{"compound": "ruthenium silicide (RuSi)", "space_group": "Pm3̄m", "system": "V_Si migration, self-diffusion, chemical potentials bounded by the elemental phases or spontaneous vacancy formation, competing compounds not considered", "method": "optB86b-vdW on r2SCAN geometries", "remark": "the same calculation in r2SCAN missed its lab check; diffusion in real samples may be far faster", "Ea for diffusion, equilibrium cv, Ru-rich [eV]": 1.76, "Ea for diffusion, equilibrium cv, Si-rich [eV]": 2.36}